First-principles data

GaSbSe₃ (#62)
functional: PBEsol+D3(BJ)-ATM
me*: 0.33 m₀

quartz-type germanium dioxide
functional: PBE+D3(BJ)
me*: 0.41 m₀